Benchmark for P4O3S6 (P21/m)

Density
- lab: 2.13 g/cm³ (monoclinic)
- calculated, r2SCAN+rVV10: 2.22 g/cm³
- calculated, r2SCAN+D4: 2.19 g/cm³